DFT results

Si nitride Si-N bond cleavage by HF + H3O⁺ (Si(NH2)2F-NH2 cluster, water as solvent) (3 more waters included explicitly, 1 mol dm⁻³ etchant with its components already associated, proceeds associatively) was studied in ωB97M-V/C-PCM//B3LYP-D4 (remark: this method missed its lab check; the change with temperature is unreliable; a lower path may exist; ωB97M-V's Si-N barriers are far below those from measured etch rates), where its log₁₀(k_TST/s⁻¹) per bond (80 °C, [preassociated etchant] = 1 M) equals 5.2.

CHC(O)CC(C)O adsorbed on Mo(321) was studied in rev-vdW-DF2, where its net Bader charge of the adsorbate equals -3.17 e, its ΔΦ_ads at an area of 1.11 nm² per adsorbate equals 0.26 eV and its upper end of the adsorbate's harmonic vibrational spectrum equals 2896 cm-1.

Within LAK on r2SCAN geometries, a Zn atom (bonded to 4 O; 3.80 Å from the defect) at an O vacancy (charge 0; the missing O was bonded to 1 Ga and 2 Zn; nearest metals Ga at 1.5 Å, Zn at 1.7 Å, Zn at 1.7 Å, Zn at 3.4 Å and Zn at 3.4 Å) in amorphous indium gallium zinc oxide with an atomic ratio of In:Ga:Zn = 1:1:4 (remark: such values missed their lab check; a learned potential made the glass) is found to have a ⁶⁷Zn quadrupole coupling constant (C_Q) of 21.2 MHz.

Within HISS, a Te-for-O substitution (Te_O) in monoclinic HfO2 (O site, CN = 4 (Hf), d_avg = 2.20 Å, M = 1 μB (q = +5), 0 μB (q = +4), metastable at q = +4) (remark: it has rearranged away from the named sites; one charge is never the lowest (negative U); an unsure charge correction; such values missed their lab check) is found to have a Franck–Condon relaxation energy in charge state +5 after a vertical transition from charge state +4 of 0.97 eV, a Huang–Rhys factor S for relaxation in charge state +5 from the geometry of charge state +4 of 32, an effective vibrational quantum ħΩ at charge +5 along the generalized coordinate Q between charge states +5 and +4 of 24 meV, a Franck–Condon relaxation energy in charge state +4 after a vertical transition from charge state +5 of 1.03 eV, a Huang–Rhys factor S for relaxation in charge state +4 from the geometry of charge state +5 of 34 and an effective vibrational quantum ħΩ at charge +4 along the generalized coordinate Q between charge states +5 and +4 of 24 meV.

Within r2SCAN on PBEsol geometries, randomly placed Ir atoms on Si sites in IrSi [Pnma] (12.0 per 100 lattice sites, or 24% of the Si sites) (remark: many defects may have changed form on relaxing; a cell changed shape, which a film might not allow) is found to have an approximate percentage of the projected density of states at EF on Si atoms of 5 % and an approximate percentage of the projected density of states at EF on Ir atoms of 95 %.

the gas-phase dissociation GeH2(vinyl)⁺ → GeH2 + C2H3⁺ was studied in ωB97M-V//ωB97X-D3(BJ) (remark: not checked against measurements), where its energy change on dissociation at 0 K equals 3.86 eV.

The 11 non-hydroxyl O atoms (those within 4 Å of the defect) at interstitial H (charge -1; as a hydroxyl; nearest metals Zn at 2.5 Å, In at 2.6 Å, Ga at 2.6 Å, Zn at 2.6 Å and Zn at 2.7 Å) in amorphous indium gallium zinc oxide with an atomic ratio of In:Ga:Zn = 2:1:2 was studied in r2SCAN meta-GGA (remark: not checked against measurements; a learned potential made the glass; it may ionize in a larger cell; metals trap two of the electrons, and in HSE06 such forms are almost never as stable as charge +1; without the cell's charged background, about 0.2 eV higher per unit of positive charge), where its average initial-state O 1s core-level binding energy shift relative to the same atoms in the defect-free structure equals 0.02 eV.

An Al-for-Si substitution (Al_Si) in 4H-SiC (lowest-energy configuration for each charge state) was studied in HSE06 hybrid DFT (remark: not checked against measurements), where its charge-state -1 relaxation volume, Fermi level pinned to the valence band edge equals 3.8 Å3, its relaxation volume ΔV_rel of the -1 charge state, Fermi energy at the conduction band edge equals 3.4 Å3, its slope of defect formation energy vs. (001) biaxial tensile strain, charge state -1, Fermi level at VBM equals -68 meV/% and its strain derivative of the defect formation energy under uniaxial tension along [100], charge state -1, Fermi level at the VBM equals -27 meV/%.